DFT results

At the DFT-r2SCAN level, BPS2O2 (space group #5) (remark: doubtful: it includes the strain energy of another functional's geometry) shows an energy of mixing from BPO4 and BPS4 in the I-4 structure of 152.3 meV/atom. At the DFT (LDA) level, omega-phase titanium shows a density of states within about 0.2 eV of the Fermi level of 0.996 states/eV per atom and a mean Fermi velocity of 2.203 10⁵ m/s.